First-principles data

ZnFe2Ti (space group P4/mmm, tetragonal)
functional: HSE
remark: doubtful: it includes the strain energy of another functional's geometry
E_f: -0.01 eV atom⁻¹